Simulation summary

Formula & Symmetry & Theory & Remark & E$_{surf}$ [J/m2] \\
\hline
Mg$_2$LuSbO$_6$ (0001) surface & R3 & r²SCAN & may be polar & 1.58 \\